DFT results

- hydroxylated wurtzite ZnO(0001) (5.6 bridging OH/nm²), surface Zn atom (bonded to 3 O, and to S of the adsorbate; 1.1 Å below the adsorbate-free surface's top heavy atom) beside reacted H2S (split into SH (on Zn) and H (on O)), coverage 0.92 per nm²: HSE06 ΔSCF on r2SCAN+rVV10 geometries (remark: its lab check passed, but had no case like this; the slab has an unscreened polarization field; the slab's own field lowers the top's lines by roughly 0.2 eV against the substrate's; other products may be lower) ΔEB(Zn 2p3/2) relative to the substrate line 0.45 eV
- amorphous InGaZnO4 with 6.9 OH per nm², surface Zn atom (bonded to 3 O, and to Cl of the adsorbate; 3.4 Å below the adsorbate-free surface's top heavy atom) beside intact adsorbed BCl3, coverage 0.86 per nm²: PBEsol ΔSCF on r2SCAN+rVV10 geometries (remark: its lab check passed, but had no case like this; one small patch, and a learned potential made the glass; the surface is metastable, as it has a lower form; a bond of the surface opens) ΔEB(Zn 2p3/2) relative to the substrate line 0.46 eV